1. Zn9SnS10 in C2: r2SCAN G 28 GPa, Young's modulus of elasticity 75 GPa